Simulation summary

compound; space group; system; theory; calculated E_P at the smallest direct gap [eV]
PoSeS; P3m1, trigonal; gap: HSE06, wavelength: 589, thickness: 500; r2SCAN+rVV10; 0.68
CrVO4 (chromium vanadium oxide); I41md, tetragonal; gap: HSE06, wavelength: 589, thickness: 500; r2SCAN+U; 0.00
RbInSe2 (rubidium indium selenide); I4/mcm, tetragonal; gap: HSE06, wavelength: 589, thickness: 500; r2SCAN+rVV10; 4.55
LuMgScSe4 (lutetium magnesium scandium selenide); Imma, orthorhombic; gap: G0W0, wavelength: 450, thickness: 500; r2SCAN; 0.07
CsNbI6 (cesium niobium iodide); C2/c, monoclinic; gap: HSE06, wavelength: 589, thickness: 500; r2SCAN+rVV10; 0.11
CaLu2O4 (calcium lutetium oxide); Fd-3m, cubic; gap: HSE06, wavelength: 589, thickness: 500; r2SCAN; 5.07
Fr2GeH6; Fm-3m, cubic; gap: HSE06, wavelength: 589, thickness: 500; r2SCAN; 0.00
As2O3; Fdd2, orthorhombic; gap: HSE06, wavelength: 589, thickness: 500; r2SCAN+rVV10; 2.02
In2MgSiP4; Pmn21, orthorhombic; gap: HSE06, wavelength: 589, thickness: 500; r2SCAN; 2.11
Bi3Cs5B2S10; P2/m, monoclinic; gap: HSE06, wavelength: 589, thickness: 500; r2SCAN+rVV10; 0.43
KLiSi2O5; P21; gap: HSE06, wavelength: 589, thickness: 500; r2SCAN; 0.15
BaHg(CO3)2; P21/c; gap: HSE06, wavelength: 589, thickness: 500; r2SCAN; 0.01
LuYO3 (lutetium yttrium oxide); Cm, monoclinic; gap: HSE06, wavelength: 589, thickness: 500; r2SCAN; 0.01
Li2ThN2 (lithium thorium nitride); P-3m1, trigonal; gap: HSE06, wavelength: 589, thickness: 500; r2SCAN; 0.38
PbSn3O8 (lead tin oxide); Pmn21, orthorhombic; gap: HSE06, wavelength: 450, thickness: 500; r2SCAN+rVV10; 0.00
K2MgCdBr6 (potassium magnesium cadmium bromide); Pmn21, orthorhombic; gap: G0W0, wavelength: 589, thickness: 500; r2SCAN; 1.13